| formula | symmetry | system | functional | remark | result |
|---|---|---|---|---|---|
| Co2ZrSi2 | I4/mmm | - | HISS | - | N(E) within ~0.4 eV of EF 0.275 states/eV per atom |
| Sc3ZrSb2 | P-4m2 | neutral interstitial Zr, 24-atom cell | r2SCAN | doubtful: a label or description may not fit the structure that was computed | N(E) within ~0.4 eV of EF 0.837 states/eV per atom |
| CoPtNiSi3 | R3m | neutral Pt vacancy defect, 24-atom cell | r2SCAN | - | N(E) within ~0.4 eV of EF 0.474 states/eV per atom |
| Ca4Ni3Bi8 | P-4m2 | - | HSE06 | - | N(E) within ~0.4 eV of EF 0.532 states/eV per atom |
| MnFe6Pt3Ni4 | P4mm | - | HISS | doubtful: the cell isn't fully relaxed | N(E) within ~0.4 eV of EF 0.222 states/eV per atom; spin polarization around the Fermi energy -8.46 %; maximum site-projected spin moment 4.147 μB |
| Fe2Pd5 | C2/c | - | HSE06 | - | N(E) within ~0.4 eV of EF 0.411 states/eV per atom |
| Sc5Si3 | P63/mcm | Sn incorporated on the Sc sublattice (15-fold site), 1 in 20 | PBEsol | - | N(E) within ~0.4 eV of EF 0.665 states/eV per atom |
| TiAuAl2 | P4/mmm | - | HSE03 | - | N(E) within ~0.4 eV of EF 0.391 states/eV per atom |
| sudovikovite (PtSe2) | - | - | r2SCAN+rVV10 | - | N(E) within ~0.4 eV of EF 0.213 states/eV per atom |
| Ba4Mg3Ag | P4/mmm | Pb substituting for Mg (14-fold site), 1 in 12 | PBEsol | - | N(E) within ~0.4 eV of EF 0.902 states/eV per atom |
| Ag8Sn3 | C2/m | Sb substituting for Sn (next to 11 Ag and 1 Sn), 1 in 9 | PBEsol | - | N(E) within ~0.4 eV of EF 0.314 states/eV per atom |
| α-MoB2 | - | neutral Mo vacancy defect, 24-atom cell | r2SCAN | doubtful: the average over energy may be far from the value at the Fermi level itself, and can even change the other way | N(E) within ~0.4 eV of EF 0.437 states/eV per atom |
| La4Bi3Te | I4/mmm | - | HSE06 | - | N(E) within ~0.4 eV of EF 0.267 states/eV per atom |
| TiMoNi2Al4 | Pmm2 | - | PBEsol | - | N(E) within ~0.4 eV of EF 0.662 states/eV per atom |
| RuIr3 | P4/mmm | - | LDA | - | N(E) within ~0.4 eV of EF 0.923 states/eV per atom |
| TaPd12Sn3 | P4/mmm | Ga incorporated on the Sn sublattice (site 2 of 2), 1 in 6 | r2SCAN | - | N(E) within ~0.4 eV of EF 0.223 states/eV per atom |
| TaNb2W5 | I4/mmm | - | r2SCAN+SOC | - | N(E) within ~0.4 eV of EF 0.509 states/eV per atom |
| Y5Co2Pt | Fmmm | Ni incorporated on the Co sublattice, 1 in 8 | PBEsol | - | N(E) within ~0.4 eV of EF 0.951 states/eV per atom |
| CuCoNiS4 | Imma | neutral Co-on-Ni antisite, 28-atom cell | r2SCAN+rVV10 | - | N(E) within ~0.4 eV of EF 0.357 states/eV per atom |
| BaCuZn2 | R-3m | neutral C interstitial, 32-atom cell | r2SCAN | - | N(E) within ~0.4 eV of EF 0.526 states/eV per atom |
| Cd4SSeTe2 | Pmmm | - | LDA | - | N(E) within ~0.4 eV of EF 0.374 states/eV per atom |
| Pd2Au | I4/mmm | neutral Pd vacancy defect, 27-atom cell | HSEsol | - | N(E) within ~0.4 eV of EF 0.758 states/eV per atom |
| TiMnRuSi | F-43m | neutral C interstitial, 32-atom cell | r2SCAN+rVV10 | - | N(E) within ~0.4 eV of EF 0.338 states/eV per atom; spin polarization around the Fermi energy -57.16 %; total magnetic moment per cell 5.958 μB; maximum site-projected spin moment 2.205 μB |
| Ca5Ir3O12 | P-62m | Se substituting for O (4-fold site), 1 in 24 | LDA | - | N(E) within ~0.4 eV of EF 0.575 states/eV per atom |